## non-crystalline Ga₂O₃, Ga atom (neighbours O at 1.84, 1.89, 1.93, 2.03 and 2.07 Å; nearest metal Ga at 2.91 Å; 5.22 Å from the defect) at an O vacancy (charge +1; the missing O was bonded to 3 Ga; nearest metals Ga at 1.9 Å, Ga at 2.2 Å, Ga at 2.6 Å, Ga at 2.7 Å and Ga at 2.9 Å)
HSE06 on r2SCAN geometries results
remark: not checked against measurements; a learned potential made the glass; this method's Ga and In couplings were 30 to 70% too small in two measured radicals; the isotropic part lacks core polarization; this form is never the stable one in HSE06
isotropic ⁶⁹Ga hyperfine interaction A_iso: 42.3 MHz
principal ⁶⁹Ga hyperfine coupling constant of smallest magnitude: 41.2 MHz
⁶⁹Ga HFC tensor principal value of intermediate magnitude: 41.4 MHz
gallium-69 principal hyperfine parameter A of largest magnitude: 44.2 MHz

## a-GaZnO (Ga:Zn = 5:1), Ga atom (neighbours O at 1.88, 1.89, 1.89 and 1.89 Å; nearest metal Ga at 2.99 Å; 1.97 Å from the defect) at an O vacancy (charge +1; the missing O was bonded to 3 Ga; nearest metals Ga at 1.8 Å, Ga at 2.0 Å, Ga at 2.3 Å, Ga at 3.2 Å and Ga at 3.7 Å)
LAK on r2SCAN geometries results
remark: not checked against measurements; a learned potential made the glass; the isotropic part lacks core polarization; this form is never the stable one in HSE06
isotropic ⁶⁹Ga hyperfine interaction A_iso: 227 MHz
principal ⁶⁹Ga hyperfine coupling constant of smallest magnitude: 214 MHz
⁶⁹Ga HFC tensor principal value of intermediate magnitude: 215 MHz
gallium-69 principal hyperfine parameter A of largest magnitude: 252 MHz

## amorphous InGaZnO4 of low density (5.53 g/cm³), Ga atom (neighbours O at 1.85, 1.87, 1.87 and 1.88 Å; nearest metal In at 2.93 Å; 3.9 Å from the defect) at an O vacancy holding two H (charge +1; as two H on metals; the missing O was bonded to 1 Ga and 2 Zn; nearest metals Zn at 1.8 Å, Ga at 2.2 Å, Zn at 2.5 Å, Zn at 3.3 Å and Ga at 3.7 Å)
DFT-r2SCAN results
remark: a learned potential made the glass; the structure isn't a minimum in HSE06; this method's Ga and In couplings were 30 to 70% too small in two measured radicals; the isotropic part lacks core polarization; this form is never the stable one in HSE06
isotropic ⁶⁹Ga hyperfine interaction A_iso: -27.1 MHz
principal ⁶⁹Ga hyperfine coupling constant of smallest magnitude: -25.8 MHz
⁶⁹Ga HFC tensor principal value of intermediate magnitude: -27.5 MHz
gallium-69 principal hyperfine parameter A of largest magnitude: -28.1 MHz

## a-InGaO (In:Ga = 1:1), Ga atom (neighbours O at 1.84, 1.88, 1.88 and 1.90 Å; nearest metal Ga at 3.07 Å; 4.72 Å from the defect) at an O vacancy (charge +1; the missing O was bonded to 3 Ga; nearest metals Ga at 1.8 Å, Ga at 2.5 Å, Ga at 2.7 Å, In at 3.0 Å and Ga at 3.3 Å)
LAK on r2SCAN geometries results
remark: not checked against measurements; a learned potential made the glass; it may ionize in a larger cell; the isotropic part lacks core polarization; this form is never the stable one in HSE06
isotropic ⁶⁹Ga hyperfine interaction A_iso: 149 MHz
principal ⁶⁹Ga hyperfine coupling constant of smallest magnitude: 146 MHz
⁶⁹Ga HFC tensor principal value of intermediate magnitude: 146 MHz
gallium-69 principal hyperfine parameter A of largest magnitude: 157 MHz

## amorphous In-Ga-Zn oxide (In:Ga:Zn = 1:4:1), Ga atom (neighbours O at 1.88, 1.89 and 1.93 Å; nearest metal Zn at 2.98 Å; 1.85 Å from the defect) with the most spin in its sphere at an O vacancy (charge +1; the missing O was bonded to 1 In and 3 Ga; nearest metals Ga at 1.8 Å, Ga at 2.1 Å, Ga at 2.5 Å, In at 2.5 Å and Ga at 3.2 Å)
HSE06 on r2SCAN geometries results
remark: not checked against measurements; a learned potential made the glass; this method's Ga and In couplings were 30 to 70% too small in two measured radicals; the isotropic part lacks core polarization; this form is never the stable one in HSE06
isotropic ⁶⁹Ga hyperfine interaction A_iso: 3447 MHz
principal ⁶⁹Ga hyperfine coupling constant of smallest magnitude: 3365 MHz
⁶⁹Ga HFC tensor principal value of intermediate magnitude: 3367 MHz
gallium-69 principal hyperfine parameter A of largest magnitude: 3609 MHz

## a-GaZnO (Ga:Zn = 1:1), Ga atom (neighbours O at 1.86, 1.87, 1.91 and 2.01 Å; nearest metal Zn at 2.91 Å; 5.91 Å from the defect) at an O vacancy holding one H (charge 0; as H on metal; the missing O was bonded to 2 Ga and 1 Zn; nearest metals Ga at 1.8 Å, Zn at 2.0 Å, Ga at 2.9 Å, Zn at 3.0 Å and Zn at 3.1 Å)
DFT-r2SCAN results
remark: not checked against measurements; a learned potential made the glass; this method's Ga and In couplings were 30 to 70% too small in two measured radicals; the isotropic part lacks core polarization; this form is never the stable one in HSE06
isotropic ⁶⁹Ga hyperfine interaction A_iso: 61.7 MHz
principal ⁶⁹Ga hyperfine coupling constant of smallest magnitude: 59.4 MHz
⁶⁹Ga HFC tensor principal value of intermediate magnitude: 59.5 MHz
gallium-69 principal hyperfine parameter A of largest magnitude: 66.4 MHz

## amorphous In-Ga oxide (In:Ga = 1:5), Ga atom (neighbours O at 1.84, 1.86, 1.87 and 1.88 Å; nearest metal Ga at 3.09 Å; 3.85 Å from the defect) at an O vacancy (charge +1; the missing O was bonded to 3 Ga; nearest metals Ga at 1.7 Å, Ga at 2.7 Å, Ga at 2.7 Å, Ga at 3.2 Å and Ga at 3.3 Å)
LAK on r2SCAN geometries results
remark: not checked against measurements; a learned potential made the glass; the isotropic part lacks core polarization; this form is never the stable one in HSE06
isotropic ⁶⁹Ga hyperfine interaction A_iso: 34.4 MHz
principal ⁶⁹Ga hyperfine coupling constant of smallest magnitude: 33.2 MHz
⁶⁹Ga HFC tensor principal value of intermediate magnitude: 34.0 MHz
gallium-69 principal hyperfine parameter A of largest magnitude: 36.1 MHz

## amorphous In-Ga-Zn-O (In:Ga:Zn = 1:3:2), Ga atom (neighbours O at 1.82, 1.83 and 1.84 Å; nearest metal Ga at 2.67 Å; 1.9 Å from the defect) with the most spin in its sphere at an O vacancy (charge +1; the missing O was bonded to 2 Ga and 1 Zn; nearest metals Ga at 1.9 Å, Ga at 1.9 Å, Zn at 2.8 Å, Ga at 3.2 Å and Ga at 3.3 Å)
HSE06 on r2SCAN geometries results
remark: not checked against measurements; a learned potential made the glass; this method's Ga and In couplings were 30 to 70% too small in two measured radicals; the isotropic part lacks core polarization; this form is never the stable one in HSE06
isotropic ⁶⁹Ga hyperfine interaction A_iso: 1045 MHz
principal ⁶⁹Ga hyperfine coupling constant of smallest magnitude: 977 MHz
⁶⁹Ga HFC tensor principal value of intermediate magnitude: 979 MHz
gallium-69 principal hyperfine parameter A of largest magnitude: 1179 MHz